According to PET-MAD-S 1.6 (machine-learned potential), a (1 0 0) slab of tetragonal YIrPtSi2 (P4/nmm) (6.1 Å film) has a specific surface energy of 1.8 J m⁻².